Calculated properties

- Janus H-WSTe monolayer (Te-W-S, S facing up) on a single MoSe2 layer in AbA BaB registry, stacking listed bottom to top, anions in uppercase, layers strained to a common in-plane lattice constant: HSE06 on r²SCAN+rVV10 geometries (remark: not checked against measurements) absolute Γ-point VBM position (referenced to the vacuum above) -6.160 eV, share of the VBM partial charge density in layer 1 from the bottom 2 %, share of the VBM partial charge density in layer 2 from the bottom 98 %, K-valley conduction band edge E_c relative to the vacuum level on the upper side -5.329 eV, contribution of layer 1 from the bottom to the conduction band minimum 100 %, contribution of layer 2 from the bottom to the conduction band minimum 0.00 %
- monolayer HfSe2 on a polar monolayer of α-In2Se3-type In2S3, 1×1 on 1×1 cells, the polar layer strained to fit, the polar layer's dipole towards HfSe2, which lies on its fourfold side: optB86b-vdW (remark: not checked against measurements) valence band edge referenced to the upper vacuum level -5.401 eV, E_C − E_vac,top -5.149 eV
- bilayer 3R-WSe2 with stacking sequence AbA-BcB from bottom to top, ε_biaxial = +2%, registry given bottom first, anions in caps: HSE06 on r²SCAN+rVV10 geometries (remark: not checked against measurements) absolute Γ-point VBM position (referenced to the vacuum above) -5.319 eV, share of the VBM partial charge density in layer 1 from the bottom 46 %, share of the VBM partial charge density in layer 2 from the bottom 54 %, K-valley conduction band edge E_c relative to the vacuum level on the upper side -3.877 eV, contribution of layer 1 from the bottom to the conduction band minimum 100 %, contribution of layer 2 from the bottom to the conduction band minimum 0.00 %
- 5-layer stack of BN in Ab Bc Cb Ba Ac stacking, registry given bottom first, anions in caps: HSE06 on r²SCAN+rVV10 geometries (remark: not checked against measurements) VBM at K relative to the vacuum level above -6.277 eV, share of the VBM partial charge density in layer 1 from the bottom 100 %, share of the VBM partial charge density in layer 2 from the bottom 0.00 %, share of the VBM partial charge density in layer 3 from the bottom 0.00 %, share of the VBM partial charge density in layer 4 from the bottom 0.00 %, share of the VBM partial charge density in layer 5 from the bottom 0.00 %
- 1L WSSe (Se-W-S, Se side down) on 1L WSe2 in the AbA BcB configuration, stacking listed bottom to top, anions in uppercase, layers strained to a common in-plane lattice constant: rev-vdW-DF2 (remark: not checked against measurements) valence band edge referenced to the upper vacuum level -5.884 eV, E_C − E_vac,top -4.581 eV
- bilayer of MoSSe (S-Mo-Se from the bottom) in AbA CaC stacking, registry given bottom first, anions in caps: r²SCAN+rVV10 (remark: not checked against measurements) absolute Γ-point VBM position (referenced to the vacuum above) -4.668 eV, share of the VBM partial charge density in layer 1 from the bottom 84 %, share of the VBM partial charge density in layer 2 from the bottom 16 %, K-valley conduction band edge E_c relative to the vacuum level on the upper side -3.832 eV, contribution of layer 1 from the bottom to the conduction band minimum 0.00 %, contribution of layer 2 from the bottom to the conduction band minimum 100 %
- stack of α-In2Se3-type Ga2Se3 (fourfold side down), α-In2Se3-type Ga2Se3 (fourfold side down) and α-In2Se3-type Ga2Se3 (fourfold side up) (bottom to top) in AbBcA BaAcB AcBbA stacking, registry given bottom first, anions in caps: HSE06 on r²SCAN+rVV10 geometries (remark: not checked against measurements) valence band edge relative to the vacuum level above the top surface (at 0.32 of the distance from Γ to M) -5.269 eV, share of the VBM partial charge density in layer 1 from the bottom 0.00 %, share of the VBM partial charge density in layer 2 from the bottom 49 %, share of the VBM partial charge density in layer 3 from the bottom 51 %, conduction band minimum at Γ relative to the top vacuum level -4.674 eV, contribution of layer 1 from the bottom to the conduction band minimum 95 %
- 5-layer stack of WS2 in AbA BcB CbC BcB CbC stacking, registry given bottom first, anions in caps: r²SCAN+rVV10 (remark: not checked against measurements) absolute Γ-point VBM position (referenced to the vacuum above) -5.335 eV, share of the VBM partial charge density in layer 1 from the bottom 5 %, share of the VBM partial charge density in layer 2 from the bottom 26 %, share of the VBM partial charge density in layer 3 from the bottom 38 %, share of the VBM partial charge density in layer 4 from the bottom 26 %, share of the VBM partial charge density in layer 5 from the bottom 6 %
- multilayer MoSe2 with 8 layers in the AbA-BcB-CaC-AbA-BcB-CaC-AbA-BcB configuration, registry given bottom first, anions in caps: r²SCAN+rVV10 (remark: not checked against measurements) absolute Γ-point VBM position (referenced to the vacuum above) -5.304 eV, share of the VBM partial charge density in layer 1 from the bottom 0.00 %, share of the VBM partial charge density in layer 2 from the bottom 0.00 %, share of the VBM partial charge density in layer 3 from the bottom 0.00 %, share of the VBM partial charge density in layer 4 from the bottom 1 %, share of the VBM partial charge density in layer 5 from the bottom 8 %
- a parallel bilayer of SnS2 on ZrS2 in AbC AbC stacking, sites lettered from the bottom, anions in capitals, strained to a common lattice: DFT (LDA) (remark: not checked against measurements) valence band edge referenced to the upper vacuum level -6.566 eV, E_C − E_vac,top -5.687 eV
- SnS-type monolayer SnS, zigzag strain: +2%, armchair axis: fixed, ions relaxed, initial structure: polar: r²SCAN+rVV10 (remark: not checked against measurements) absolute Γ-point VBM position (referenced to the vacuum above) -4.985 eV, conduction band minimum at 0.80 of the way along Γ–Y relative to the top vacuum level -3.007 eV
- AbC AcB-stacked antiparallel heterobilayer of HfSe2 on ZrSe2, stacking listed bottom to top, anions in uppercase, layers strained to a common in-plane lattice constant: r²SCAN+rVV10 (remark: not checked against measurements) absolute Γ-point VBM position (referenced to the vacuum above) -5.855 eV, share of the VBM partial charge density in layer 1 from the bottom 88 %, share of the VBM partial charge density in layer 2 from the bottom 12 %, E_C(M) − E_vac,top -5.100 eV, contribution of layer 1 from the bottom to the conduction band minimum 100 %, contribution of layer 2 from the bottom to the conduction band minimum 0.00 %
- 4-layer stack of GaSe in AbbA BccB AbbA BccB stacking, registry given bottom first, anions in caps: DFT (LDA) (remark: not checked against measurements) valence band edge referenced to the upper vacuum level -5.337 eV, E_C − E_vac,top -4.149 eV
- single-layer ZrSe2 stacked on polar single-layer In2S3 with the α-In2Se3 structure, 1x1 on 1x1, misfit strain in the polar layer, its P away from ZrSe2, 6-coordinate side at the interface: rev-vdW-DF2 with spin-orbit coupling (remark: not checked against measurements; rough, as the gap is nearly or fully closed) absolute Γ-point VBM position (referenced to the vacuum above) -5.600 eV, share of the VBM partial charge density in layer 1 from the bottom 0.00 %, share of the VBM partial charge density in layer 2 from the bottom 100 %, conduction band minimum at Γ relative to the top vacuum level -5.594 eV, contribution of layer 1 from the bottom to the conduction band minimum 90 %, contribution of layer 2 from the bottom to the conduction band minimum 10 %
- 6-layer stack of InSe in AbbA BccB CaaC AbbA BccB CaaC stacking, registry given bottom first, anions in caps: r²SCAN+rVV10 (remark: not checked against measurements) E_VBM − E_vac (top-side vacuum, k at 0.07 of Γ→K) -5.644 eV, share of the VBM partial charge density in layer 1 from the bottom 7 %, share of the VBM partial charge density in layer 2 from the bottom 18 %, share of the VBM partial charge density in layer 3 from the bottom 26 %, share of the VBM partial charge density in layer 4 from the bottom 26 %, share of the VBM partial charge density in layer 5 from the bottom 17 %
- antiparallel PtS2 homobilayer with the stacking sequence AbC AcB, out-of-plane pressure of 1 GPa, stacking labeled bottom to top, anions in uppercase: rev-vdW-DF2 with spin-orbit coupling (remark: not checked against measurements) E_VBM − E_vac (top-side vacuum, k at 0.25 of Γ→K) -5.864 eV, share of the VBM partial charge density in layer 1 from the bottom 56 %, share of the VBM partial charge density in layer 2 from the bottom 44 %, conduction band edge at a fraction 0.50 of the Γ→M path, referenced to the vacuum level above the slab -4.898 eV, contribution of layer 1 from the bottom to the conduction band minimum 37 %, contribution of layer 2 from the bottom to the conduction band minimum 63 %
- an antiparallel bilayer of CdI2-type CaCl2 on InSe in AbbA BaC stacking, sites lettered from the bottom, anions in capitals, strained to a common lattice: r²SCAN+rVV10 (remark: not checked against measurements) E_VBM − E_vac (top-side vacuum, k at 0.22 of Γ→K) -6.171 eV, share of the VBM partial charge density in layer 1 from the bottom 97 %, share of the VBM partial charge density in layer 2 from the bottom 3 %, conduction band minimum at Γ relative to the top vacuum level -4.199 eV, contribution of layer 1 from the bottom to the conduction band minimum 98 %, contribution of layer 2 from the bottom to the conduction band minimum 2 %
- stack of α-In2Se3-type In2S3 (fourfold side down), α-In2Se3-type In2S3 (fourfold side down) and α-In2Se3-type In2S3 (fourfold side up) (bottom to top) in AbBcA BaAcB AcBbA stacking, registry given bottom first, anions in caps: rev-vdW-DF2 with spin-orbit coupling (remark: not checked against measurements; rough, as the gap is nearly or fully closed) E_VBM − E_vac (top-side vacuum, k at 0.41 of Γ→K) -5.557 eV, share of the VBM partial charge density in layer 1 from the bottom 0.00 %, share of the VBM partial charge density in layer 2 from the bottom 54 %, share of the VBM partial charge density in layer 3 from the bottom 46 %, conduction band minimum at Γ relative to the top vacuum level -5.645 eV, contribution of layer 1 from the bottom to the conduction band minimum 88 %
- 1L-NbOCl2 in the NbOI2-type phase, ε_biaxial = +2%, optimised from a polar initial guess: r²SCAN+rVV10 (remark: not checked against measurements) valence band maximum relative to the vacuum above (at X) -6.197 eV, Y-valley conduction band edge E_c relative to the vacuum level on the upper side -5.000 eV
- WS2-MoS2-WS2 sandwich structure with AbA-CaC-AbA stacking order, stacking listed bottom to top, anions in uppercase, layers strained to a common in-plane lattice constant: optB86b-vdW (remark: not checked against measurements) valence band edge referenced to the upper vacuum level -5.504 eV, E_C − E_vac,top -4.404 eV
- an SnS-type monolayer of SnSe, at +4% strain along the zigzag axis with the other axis held, relaxed from a polar start: HSE06 on r²SCAN+rVV10 geometries (remark: not checked against measurements) valence band maximum relative to the vacuum above (at 0.78 of the way from Γ to X) -5.026 eV, conduction band minimum relative to the vacuum above (at 0.80 of the way from Γ to X) -3.280 eV
- 4-layer stack of H-MoTe2 in AbA CaC AcA CaC stacking, registry given bottom first, anions in caps: HSE06 on r²SCAN+rVV10 geometries (remark: not checked against measurements) absolute Γ-point VBM position (referenced to the vacuum above) -5.136 eV, share of the VBM partial charge density in layer 1 from the bottom 10 %, share of the VBM partial charge density in layer 2 from the bottom 40 %, share of the VBM partial charge density in layer 3 from the bottom 40 %, share of the VBM partial charge density in layer 4 from the bottom 9 %, conduction band minimum at 0.60 of the way along Γ–K relative to the top vacuum level -3.814 eV
- NbOI2-type monolayer NbOI2, at -2% strain along the metal-oxygen chain axis with the other axis held, relaxed from a polar start: DFT-PBEsol (remark: not checked against measurements; it has no polar well) valence band edge referenced to the upper vacuum level -5.156 eV, E_C − E_vac,top -4.554 eV
- AbA BaB AcA-stacked MoSe2/MoSe2/WSe2 heterotrilayer (bottom layer first), stacking listed bottom to top, anions in uppercase, layers strained to a common in-plane lattice constant: rev-vdW-DF2 (remark: not checked against measurements) valence band edge referenced to the upper vacuum level -5.250 eV, E_C − E_vac,top -4.242 eV
- 5-layer stack of MoS2 in AbA BcB CbC AcA CbC stacking, registry given bottom first, anions in caps: HSE06 on r²SCAN+rVV10 geometries (remark: not checked against measurements) absolute Γ-point VBM position (referenced to the vacuum above) -5.773 eV, share of the VBM partial charge density in layer 1 from the bottom 6 %, share of the VBM partial charge density in layer 2 from the bottom 27 %, share of the VBM partial charge density in layer 3 from the bottom 39 %, share of the VBM partial charge density in layer 4 from the bottom 23 %, share of the VBM partial charge density in layer 5 from the bottom 5 %
- antiparallel SnSe2 homobilayer with the stacking sequence AbC AcB, ε_biaxial = -2%, registry given bottom first, anions in caps: HSE06 on r²SCAN+rVV10 geometries (remark: not checked against measurements) valence band edge relative to the vacuum level above the top surface (at 0.24 of the distance from Γ to M) -6.281 eV, share of the VBM partial charge density in layer 1 from the bottom 56 %, share of the VBM partial charge density in layer 2 from the bottom 44 %, E_C(M) − E_vac,top -5.057 eV, contribution of layer 1 from the bottom to the conduction band minimum 40 %, contribution of layer 2 from the bottom to the conduction band minimum 60 %
- single-layer Bi2Se3 on top of polar single-layer α-In2Se3, 1×1-on-1×1 heterostructure, misfit strain in the polar layer, its tetrahedral side in contact, its dipole directed toward Bi2Se3: r²SCAN+rVV10 (remark: not checked against measurements) valence band edge relative to the vacuum level above the top surface (at 0.36 of the distance from Γ to M) -5.534 eV, share of the VBM partial charge density in layer 1 from the bottom 100 %, share of the VBM partial charge density in layer 2 from the bottom 0.00 %, conduction band minimum at Γ relative to the top vacuum level -5.014 eV, contribution of layer 1 from the bottom to the conduction band minimum 5 %, contribution of layer 2 from the bottom to the conduction band minimum 95 %
- parallel HfS2 homobilayer with the stacking sequence AbC BcA, registry given bottom first, anions in caps: DFT (LDA) (remark: not checked against measurements) valence band edge referenced to the upper vacuum level -6.360 eV, E_C − E_vac,top -5.575 eV
- an antiparallel bilayer of HfS2 on H-MoTe2 in AbA CbA stacking, sites lettered from the bottom, anions in capitals, strained to a common lattice: DFT (LDA) (remark: not checked against measurements; rough, as the gap is nearly or fully closed) valence band edge referenced to the upper vacuum level -5.572 eV, E_C − E_vac,top -5.543 eV
- 1L-GeS in the SnS-type phase, ε_armchair = +2%, zigzag axis fixed, relaxed from a polar configuration: PBEsol with spin-orbit coupling (remark: not checked against measurements) valence band maximum relative to the vacuum above (at 0.75 of the way from Γ to X) -4.739 eV, conduction band minimum at 0.80 of the way along Γ–Y relative to the top vacuum level -3.428 eV
- an antiparallel bilayer of ZrS2 on H-MoTe2 in AbA CbA stacking, sites lettered from the bottom, anions in capitals, strained to a common lattice: rev-vdW-DF2 (remark: not checked against measurements; rough, as the gap is nearly or fully closed) valence band edge referenced to the upper vacuum level -5.626 eV, E_C − E_vac,top -5.613 eV
- single-layer PtSe2 stacked on polar single-layer Ga2Se3 with the α-In2Se3 structure, 1×1-on-1×1 heterostructure, misfit strain in the polar layer, its tetrahedral side in contact, its dipole directed toward PtSe2: r²SCAN+rVV10 (remark: not checked against measurements) valence band edge relative to the vacuum level above the top surface (at 0.28 of the distance from Γ to M) -5.041 eV, share of the VBM partial charge density in layer 1 from the bottom 100 %, share of the VBM partial charge density in layer 2 from the bottom 0.00 %, conduction band edge at a fraction 0.44 of the Γ→M path, referenced to the vacuum level above the slab -4.363 eV, contribution of layer 1 from the bottom to the conduction band minimum 4 %, contribution of layer 2 from the bottom to the conduction band minimum 96 %